Computed values

* Y-substituted polar orthorhombic HfO<sub>2</sub> with Y on 6.25% of cation sites and 1.56% of the O sites vacant to compensate it, (001) film, +1% biaxial strain, one Hf<sub>30</sub>Y<sub>2</sub>O<sub>63</sub> SQS: r2SCAN+rVV10 mean Born effective charge of Y 3.95 e, mean Born effective charge of Hf 5.16 e, mean Born effective charge of O -2.58 e
* HfO<sub>2</sub>:(Y,Ta) in the polar Pca2₁ phase, on 12.5% and 12.5% of cation sites respectively, cell and ions relaxed to zero stress, single Hf<sub>24</sub>Y<sub>4</sub>Ta<sub>4</sub>O<sub>64</sub> SQS cell: r2SCAN+rVV10 mean Born effective charge of Y 3.99 e, mean Born effective charge of Hf 5.23 e, mean Born effective charge of Ta 6.20 e, mean Born effective charge of O -2.60 e
* ZrO<sub>2</sub> (polar orthorhombic, Pca2_1) co-doped with Y on 6.25% and Si on 3.12% of cation sites, with charge-compensating vacancies on 1.56% of the O sublattice, cell and ions relaxed to zero stress, single Zr<sub>29</sub>Y<sub>2</sub>SiO<sub>63</sub> SQS cell: r2SCAN+rVV10 mean Born effective charge of Y 4.03 e, mean Born effective charge of Zr 5.34 e, mean Born effective charge of Si 3.86 e, mean Born effective charge of O -2.65 e
* P21/c ZrO<sub>2</sub> with 6.25% of the cations replaced by Y, charge-balanced by O vacancies at 1.56% site concentration, ε<sub>xx</sub> = ε<sub>yy</sub> = +1% referred to the polar phase's (111) plane, this phase's own lowest-energy orientation, one SQS realization, Zr<sub>30</sub>Y<sub>2</sub>O<sub>63</sub>: r2SCAN+rVV10 mean Born effective charge of Y 3.95 e, mean Born effective charge of Zr 5.28 e, mean Born effective charge of O -2.64 e
* Hf<sub>0.5</sub>Zr<sub>0.5</sub>O<sub>2</sub> in the tetragonal P42/nmc structure with Y replacing 12.5% of the cations, charge-balanced by vacancies on 3.12% of the O sites, ε<sub>xx</sub> = ε<sub>yy</sub> = 0% referred to the polar phase's (001) plane, this phase's own lowest-energy orientation, one SQS realization, Hf<sub>14</sub>Zr<sub>14</sub>Y<sub>4</sub>O<sub>62</sub>: r2SCAN+rVV10 (remark: the tetragonal cell is distorted, and is tetragonal only on average) mean Born effective charge of Y 3.94 e, mean Born effective charge of Hf 5.20 e, mean Born effective charge of Zr 5.30 e, mean Born effective charge of O -2.63 e
* polar orthorhombic (Pca21) HfO2 with Y on 12.5% of the cation sites and compensating vacancies on 3.12% of the O sites, with the dopants filling adjacent cation planes in turn, normal to the polar phase's a axis, stress-free, Hf28Y4O62 cell: r2SCAN+rVV10 mean Born effective charge of Y 3.97 e, mean Born effective charge of Hf 5.14 e, mean Born effective charge of O -2.58 e
* Hf<sub>0.5</sub>Zr<sub>0.5</sub>O<sub>2</sub>:(Y,Ta) in the polar Pca2₁ phase, on 12.5% and 12.5% of cation sites respectively, cell and ions relaxed to zero stress, single Hf<sub>12</sub>Zr<sub>12</sub>Y<sub>4</sub>Ta<sub>4</sub>O<sub>64</sub> SQS cell: r2SCAN+rVV10 mean Born effective charge of Y 4.00 e, mean Born effective charge of Hf 5.26 e, mean Born effective charge of Zr 5.35 e, mean Born effective charge of Ta 6.25 e, mean Born effective charge of O -2.63 e
* P21/c monoclinic phase of ZrO<sub>2</sub> with Y dopants on 6.25% of cation sites and Nb co-dopants on 6.25%, ε<sub>xx</sub> = ε<sub>yy</sub> = +2% referred to the polar phase's (001) plane, this phase's own lowest-energy orientation, one SQS realization, Zr<sub>28</sub>Y<sub>2</sub>Nb<sub>2</sub>O<sub>64</sub>: r2SCAN+rVV10 mean Born effective charge of Y 4.00 e, mean Born effective charge of Zr 5.32 e, mean Born effective charge of Nb 6.29 e, mean Born effective charge of O -2.65 e
* P21/c Hf<sub>0.5</sub>Zr<sub>0.5</sub>O<sub>2</sub> co-doped with 6.25% Y and 6.25% Gd on the cation sublattice, charge-compensated by vacancies on 3.12% of O sites, cell and ions relaxed to zero stress, single Hf<sub>14</sub>Zr<sub>14</sub>Y<sub>2</sub>Gd<sub>2</sub>O<sub>62</sub> SQS cell: r2SCAN+rVV10 mean Born effective charge of Y 3.89 e, mean Born effective charge of Hf 5.12 e, mean Born effective charge of Zr 5.18 e, mean Born effective charge of Gd 4.03 e, mean Born effective charge of O -2.58 e
* ZrO<sub>2</sub> (polar orthorhombic, Pca2_1) co-doped with Y on 12.5% and Ge on 6.25% of cation sites, with charge-compensating vacancies on 3.12% of the O sublattice, cell and ions relaxed to zero stress, single Zr<sub>26</sub>Y<sub>4</sub>Ge<sub>2</sub>O<sub>62</sub> SQS cell: r2SCAN+rVV10 (remark: the polar phase is strongly distorted) mean Born effective charge of Y 4.01 e, mean Born effective charge of Zr 5.30 e, mean Born effective charge of Ge 3.92 e, mean Born effective charge of O -2.61 e
* tetragonal (P42/nmc) ZrO2 with Y on 3.12% of the cation sites, Sc on 3.12% of the cation sites and compensating vacancies on 1.56% of the O sites, stress-free, one quasi-random Zr30YScO63 cell: r2SCAN+rVV10 mean Born effective charge of Y 4.00 e, mean Born effective charge of Zr 5.43 e, mean Born effective charge of Sc 3.92 e, mean Born effective charge of O -2.71 e
* P21/c monoclinic phase of HfO<sub>2</sub> with Y dopants on 6.25% of cation sites and Ta co-dopants on 6.25%, ε<sub>xx</sub> = ε<sub>yy</sub> = -2% referred to the polar phase's (001) plane, this phase's own lowest-energy orientation, one SQS realization, Hf<sub>28</sub>Y<sub>2</sub>Ta<sub>2</sub>O<sub>64</sub>: r2SCAN+rVV10 mean Born effective charge of Y 3.97 e, mean Born effective charge of Hf 5.16 e, mean Born effective charge of Ta 6.21 e, mean Born effective charge of O -2.58 e
* P21/c HfO<sub>2</sub> co-doped with 12.5% Y and 6.25% Ce on the cation sublattice, charge-compensated by vacancies on 3.12% of O sites, cell and ions relaxed to zero stress, single Hf<sub>26</sub>Y<sub>4</sub>Ce<sub>2</sub>O<sub>62</sub> SQS cell: r2SCAN+rVV10 mean Born effective charge of Y 3.94 e, mean Born effective charge of Hf 5.09 e, mean Born effective charge of Ce 5.28 e, mean Born effective charge of O -2.56 e
* Y-substituted polar orthorhombic HfO<sub>2</sub> with Y on 6.25% of cation sites, having compensating vacancies on 1.56% and uncompensated vacancies on 3.12% of its O sites, cell and ions relaxed to zero stress, single Hf<sub>30</sub>Y<sub>2</sub>O<sub>61</sub> SQS cell: r2SCAN+rVV10 (remark: an electronic state is unsure) mean Born effective charge of Y 4.11 e, mean Born effective charge of Hf 5.08 e, mean Born effective charge of O -2.63 e
* Y-substituted polar orthorhombic HfO<sub>2</sub> with Y on 18.8% of cation sites and 4.69% of the O sites vacant to compensate it, cell and ions relaxed to zero stress, single Hf<sub>26</sub>Y<sub>6</sub>O<sub>61</sub> SQS cell: r2SCAN+rVV10 (remark: the polar phase is strongly distorted) mean Born effective charge of Y 3.94 e, mean Born effective charge of Hf 5.11 e, mean Born effective charge of O -2.57 e
* Y-substituted polar orthorhombic Hf<sub>0.5</sub>Zr<sub>0.5</sub>O<sub>2</sub> with Y on 6.25% of cation sites and 1.56% of the O sites vacant to compensate it, (001) film, +3% biaxial strain, one Hf<sub>15</sub>Zr<sub>15</sub>Y<sub>2</sub>O<sub>63</sub> SQS: r2SCAN+rVV10 mean Born effective charge of Y 3.94 e, mean Born effective charge of Hf 5.21 e, mean Born effective charge of Zr 5.28 e, mean Born effective charge of O -2.62 e
* P21/c monoclinic phase of ZrO<sub>2</sub> with Y dopants on 9.38% of cation sites and V co-dopants on 9.38%, cell and ions relaxed to zero stress, single Zr<sub>26</sub>Y<sub>3</sub>V<sub>3</sub>O<sub>64</sub> SQS cell: r2SCAN+rVV10 mean Born effective charge of Y 3.97 e, mean Born effective charge of Zr 5.37 e, mean Born effective charge of V 5.58 e, mean Born effective charge of O -2.63 e
* t-HfO<sub>2</sub> (space group P42/nmc) co-doped with 12.5% Y and 6.25% Si on cation sites plus 3.12% compensating V_O per O site, cell and ions relaxed to zero stress, single Hf<sub>26</sub>Y<sub>4</sub>Si<sub>2</sub>O<sub>62</sub> SQS cell: r2SCAN+rVV10 (remark: the tetragonal cell is distorted, and is tetragonal only on average; the cell is held, and may deform if free) mean Born effective charge of Y 3.92 e, mean Born effective charge of Hf 5.18 e, mean Born effective charge of Si 3.61 e, mean Born effective charge of O -2.54 e
* P21/c Hf<sub>0.5</sub>Zr<sub>0.5</sub>O<sub>2</sub> with 18.8% of the cations replaced by Y, charge-balanced by O vacancies at 4.69% site concentration, cell and ions relaxed to zero stress, single Hf<sub>13</sub>Zr<sub>13</sub>Y<sub>6</sub>O<sub>61</sub> SQS cell: r2SCAN+rVV10 mean Born effective charge of Y 3.89 e, mean Born effective charge of Hf 5.11 e, mean Born effective charge of Zr 5.10 e, mean Born effective charge of O -2.56 e
* t-Hf<sub>0.5</sub>Zr<sub>0.5</sub>O<sub>2</sub> (space group P42/nmc) co-doped with 12.5% Y and 6.25% Ce on cation sites plus 3.12% compensating V_O per O site, cell and ions relaxed to zero stress, single Hf<sub>13</sub>Zr<sub>13</sub>Y<sub>4</sub>Ce<sub>2</sub>O<sub>62</sub> SQS cell: r2SCAN+rVV10 (remark: the tetragonal cell is distorted, and is tetragonal only on average; nearer to cubic than to tetragonal) mean Born effective charge of Y 3.98 e, mean Born effective charge of Hf 5.24 e, mean Born effective charge of Zr 5.37 e, mean Born effective charge of Ce 5.24 e, mean Born effective charge of O -2.65 e
* Hf<sub>0.5</sub>Zr<sub>0.5</sub>O<sub>2</sub> (polar orthorhombic, Pca2_1) co-doped with Y on 6.25% and Ti on 3.12% of cation sites, with charge-compensating vacancies on 1.56% of the O sublattice, cell and ions relaxed to zero stress, single Zr<sub>15</sub>Hf<sub>14</sub>Y<sub>2</sub>TiO<sub>63</sub> SQS cell: r2SCAN+rVV10 mean Born effective charge of Y 4.02 e, mean Born effective charge of Hf 5.22 e, mean Born effective charge of Zr 5.32 e, mean Born effective charge of Ti 4.86 e, mean Born effective charge of O -2.63 e
* P21/c HfO<sub>2</sub> co-doped with 6.25% Y and 6.25% Sc on the cation sublattice, charge-compensated by vacancies on 3.12% of O sites, cell and ions relaxed to zero stress, single Hf<sub>28</sub>Y<sub>2</sub>Sc<sub>2</sub>O<sub>62</sub> SQS cell: r2SCAN+rVV10 mean Born effective charge of Y 3.92 e, mean Born effective charge of Hf 5.07 e, mean Born effective charge of Sc 3.84 e, mean Born effective charge of O -2.54 e
* Y-substituted polar orthorhombic ZrO<sub>2</sub> with Y on 12.5% of cation sites and 3.12% of the O sites vacant to compensate it, cell and ions relaxed to zero stress, single Zr<sub>28</sub>Y<sub>4</sub>O<sub>62</sub> SQS cell: r2SCAN+rVV10 (remark: a more distorted form of the stress-free polar phase is lower) mean Born effective charge of Y 3.99 e, mean Born effective charge of Zr 5.29 e, mean Born effective charge of O -2.65 e